First-principles data

When the reaction Si(CH3)2(N(C(CH3)(NCH3))(CH3))* → Me-amd* + Si(CH3)2* on Ru(0001) (Me-amd: N,N'-dimethylacetamidinate) is calculated with optB88-vdW//rev-vdW-DF2 (remark: the same calculation in rev-vdW-DF2 missed its lab check), the activation energy from the adsorbed reactant is 0.37 eV.
We ran r2SCAN+rVV10//rev-vdW-DF2 on the surface reaction CH$_2$CO* → CH$_2$C* + O* on the Si-terminated IrSi(011) surface (axes b < a < c) (remark: the same calculation in rev-vdW-DF2 missed its lab check) and found that its activation energy from the adsorbed reactant is 1.56 eV and its transition-state level on the energy profile, with the gas-phase reactant as zero is -0.90 eV.
We ran rev-vdW-DF2 on SiBrCl* → SiCl* + Br* on the Si-terminated tetragonal MoSi$_2$(112) surface (remark: this method missed its lab check) and found that its activation energy from the adsorbed reactant is 0.16 eV.
When the bond scission of adsorbed C$_2$H$_5$ that gives CH$_3$CH* and H* on molybdenum (111) is calculated with optB88-vdW//rev-vdW-DF2 (remark: the same calculation in rev-vdW-DF2 missed its lab check), the activation energy from the adsorbed reactant is 0.73 eV.
We ran RPBE//rev-vdW-DF2 on Co(CH$_2$CHCH$_2$)(CO)$_3$(ads) → Co(CH$_2$CHCH)(CO)$_3$(ads) + H(ads) on CoSi(100) with mixed Co/Si termination and found that its activation energy from the adsorbed reactant is 0.28 eV and its transition-state level on the energy profile, with the gas-phase reactant as zero is 0.11 eV.
We ran rev-vdW-DF2 on the reaction CF3CO* → CF3* + CO* on Rh(111) precovered with 4.0 I per nm² (1.01 nm² cell) (remark: this method missed its lab check on clean surfaces' barriers) and found that its activation energy from the adsorbed reactant is 1.44 eV, its reverse barrier height, E$_b$,rev, from products at infinite separation on the surface is 2.36 eV and its coverage-induced shift of the transition-state energy from its clean-surface value, both relative to the gas phase is 0.22 eV.
We ran optB88-vdW//rev-vdW-DF2 on SiClF$_2$(ads) → SiClF(ads) + F(ads) on NiSi(111) with mixed Ni/Si termination (remark: the same calculation in rev-vdW-DF2 missed its lab check) and found that its activation energy from the adsorbed reactant is 0.72 eV.
We ran RPBE//rev-vdW-DF2 on the bond scission of adsorbed CH$_2$CHCHCH$_2$O that gives CH$_2$CHCHCH$_2$* and O* on iridium (211) and found that its activation energy from the adsorbed reactant is 1.10 eV.
We ran optB88-vdW//rev-vdW-DF2 on C$_2$H$_6$(a) → C$_2$H$_5$(a) + H(a) on the Al-terminated (001) face of θ-CuAl$_2$ (remark: the same calculation in rev-vdW-DF2 missed its lab check) and found that its activation energy from the adsorbed reactant is 1.42 eV and its transition-state level on the energy profile, with the gas-phase reactant as zero is 1.17 eV.
We ran optB88-vdW//rev-vdW-DF2 on AlH(CH$_3$)Cl(ads) → AlH(CH$_3$)(ads) + Cl(ads) on CoAl(110) with mixed Al/Co termination (remark: the same calculation in rev-vdW-DF2 missed its lab check) and found that its activation energy from the adsorbed reactant is 0.08 eV and its transition-state level on the energy profile, with the gas-phase reactant as zero is -2.57 eV.
When the dissociation of adsorbed CH$_2$NH$_2$ into adsorbed CH$_2$NH and adsorbed H on the Si-terminated (021) surface of C49-TiSi$_2$ (indexed with a < c < b) is calculated with rev-vdW-DF2 (remark: this method missed its lab check; the surface itself rearranges), the activation energy from the adsorbed reactant is 1.19 eV.
We ran RPBE//rev-vdW-DF2 on the surface reaction AlH$_2$(N(CH$_3$)$_2$)(ads) → AlH$_2$(ads) + N(CH$_3$)$_2$(ads) on RuAl(100) with Al termination and found that its activation energy from the adsorbed reactant is 1.05 eV and its transition-state level on the energy profile, with the gas-phase reactant as zero is -0.76 eV.
When the reaction cyclo[CH(SiI3)CHCHCHCH]* → (Cp)* + SiI3* on Si-terminated PtSi(011) (axes b < a < c) is calculated with RPBE//rev-vdW-DF2, the activation energy from the adsorbed reactant is 1.21 eV and the transition-state level on the energy profile, with the gas-phase reactant as zero is 0.39 eV.
When the bond scission of adsorbed CCHCHCHCO that gives CCHCCHCO* and H* on cobalt (0001) is calculated with rev-vdW-DF2 (remark: this method missed its lab check), the activation energy from the adsorbed reactant is 0.58 eV.
We ran rev-vdW-DF2 on scission of SiCl$_2$N(CH$_3$)$_2$* into SiClN(CH$_3$)$_2$* and Cl* on the (100) face of the δ phase of Ni$_2$Si terminated by Ni (axes b < a < c) (remark: this method missed its lab check) and found that its activation energy from the adsorbed reactant is 0.20 eV.
When Si–hfac bond cleavage on Cu(111) (SiOC(CF$_3$)(CHC(CF$_3$)(O))* → hfac* + Si*) (hfac: hexafluoroacetylacetonate) is calculated with rev-vdW-DF2 (remark: this method missed its lab check; only an estimate, as no saddle converged), the activation energy from the adsorbed reactant is 0.41 eV.